First-principles data

At the GGA-PBEsol level, BaB2ZrS3O3 (P1) shows a lowest zone-center optical phonon frequency (negative if imaginary) of 85.50 1/cm, an ε_∞ (isotropic average) of 5.105 and a static refractive index n(0) averaged over directions of 2.259.

According to r²SCAN, Cd3STe2 (P63mc) has a lowest zone-center optical phonon frequency (negative if imaginary) of 18.94 1/cm, an isotropic average of the lattice thermal conductivity tensor at room temperature of 3.398 W m-1 K-1, a lattice thermal conductivity perpendicular to the c axis at room temperature of 3.633 W m-1 K-1, a c-axis component of the lattice thermal conductivity tensor at room temperature of 2.930 W m-1 K-1 and a mean phonon thermal conductivity κ_ph at room temperature, excluding phonon-isotope scattering of 3.436 W m-1 K-1.